MgTi3Co4 intermetallic in R-3m
functional: r2SCAN
remark: doubtful
lattice constant a: 4.211 Å
lattice constant c: 20.66 Å
density: 6.338 g/cm³
mean distance to the nearest neighbour: 2.531 Å

Ga3Al2N4P in R3m, P = 6 GPa
functional: r2SCAN
lattice constant a: 3.219 Å
lattice constant c: 40.35 Å
density: 4.815 g/cm³
mean distance to the nearest neighbour: 1.938 Å
shortest distance from N to its first shell of neighbours: 1.873 Å
longest distance from N to its first shell of neighbours: 1.963 Å

Ga2AlTe4 in Fmm2
functional: PBEsol
lattice constant a: 8.408 Å
lattice constant b: 9.517 Å
lattice constant c: 10.73 Å
density: 5.238 g/cm³
mean distance to the nearest neighbour: 2.651 Å

Rb2TiWN4 in I-4
functional: HSE06
lattice constant a: 5.923 Å
lattice constant c: 8.506 Å
density: 5.105 g/cm³
mean distance to the nearest neighbour: 2.173 Å
shortest distance from W to its first shell of neighbours: 1.851 Å
longest distance from W to its first shell of neighbours: 1.851 Å

Nb2S3Te, nanosheet
functional: r2SCAN
lattice constant a: 3.439 Å
lattice constant b: 5.950 Å
mean distance to the nearest neighbour: 2.525 Å
height between the outermost atoms: 3.497 Å
shortest distance from S to its first shell of neighbours: 2.457 Å
longest distance from S to its first shell of neighbours: 2.494 Å

In5AlN3As3 in P3m1
functional: r2SCAN
lattice constant a: 3.858 Å
lattice constant c: 19.12 Å
density: 5.845 g/cm³
mean distance to the nearest neighbour: 2.249 Å
shortest distance from N to its first shell of neighbours: 1.881 Å
longest distance from N to its first shell of neighbours: 2.300 Å

Ti4PtS10 (titanium platinum sulfide) in C2/m, +1% isotropic strain within the (001) plane
functional: r2SCAN+rVV10
lattice constant a: 29.55 Å
lattice constant b: 3.484 Å
lattice constant c: 5.693 Å
density: 4.007 g/cm³
mean distance to the nearest neighbour: 2.412 Å
shortest distance from Ti to its first shell of neighbours: 2.412 Å

ScTaCoSi2 in C2/m
functional: r2SCAN
lattice constant a: 9.502 Å
lattice constant b: 3.877 Å
lattice constant c: 9.105 Å
density: 7.706 g/cm³
mean distance to the nearest neighbour: 2.402 Å
β of the conventional cell: 118.8 °

Rh4CuAl5 intermetallic in P4/mmm
functional: r2SCAN
lattice constant a: 2.965 Å
lattice constant c: 14.97 Å
density: 7.701 g/cm³
mean distance to the nearest neighbour: 2.573 Å

Hf6ZrTiN2 (hafnium zirconium titanium nitride) in P4/mmm
functional: r2SCAN
lattice constant a: 4.472 Å
lattice constant c: 8.953 Å
density: 11.48 g/cm³
mean distance to the nearest neighbour: 2.415 Å

HfCuSi in P63/mmc
functional: r2SCAN
lattice constant a: 3.978 Å
lattice constant c: 6.678 Å
density: 9.805 g/cm³
mean distance to the nearest neighbour: 2.477 Å

MnNi5Ga4 in P4/mmm, at 5 GPa
functional: r2SCAN
lattice constant a: 2.879 Å
lattice constant c: 14.12 Å
density: 8.905 g/cm³
mean distance to the nearest neighbour: 2.469 Å
shortest distance from Ni to its first shell of neighbours: 2.455 Å
longest distance from Ni to its first shell of neighbours: 2.910 Å

CdSnO3 (cadmium tin oxide) in R-3c
functional: r2SCAN
lattice constant a: 5.570 Å
lattice constant c: 13.84 Å
density: 7.479 g/cm³
mean distance to the nearest neighbour: 2.091 Å
shortest distance from Sn to its first shell of neighbours: 2.066 Å
longest distance from Sn to its first shell of neighbours: 2.066 Å
lab value: CdSnO3 (perovskite type, Pnma): density = 7.615 g/cm³ (X-ray cell volume)

Hf3TiO8 in Pmmm, at 3 GPa
functional: r2SCAN
lattice constant a: 3.520 Å
lattice constant b: 4.963 Å
lattice constant c: 7.000 Å
density: 9.661 g/cm³
mean distance to the nearest neighbour: 2.124 Å
shortest distance from Ti to its first shell of neighbours: 2.097 Å

Zr4SnC2Sb in P-6m2, P = 9 GPa
functional: r2SCAN
lattice constant a: 3.343 Å
lattice constant c: 14.10 Å
density: 7.657 g/cm³
mean distance to the nearest neighbour: 2.467 Å
shortest distance from C to its first shell of neighbours: 2.290 Å
longest distance from C to its first shell of neighbours: 2.294 Å

GaAlPAs in P3m1, +1.5% isotropic strain within the (0001) plane
functional: PBEsol
lattice constant a: 3.981 Å
lattice constant c: 6.414 Å
density: 3.822 g/cm³
mean distance to the nearest neighbour: 2.401 Å
shortest distance from Al to its first shell of neighbours: 2.409 Å
longest distance from Al to its first shell of neighbours: 2.471 Å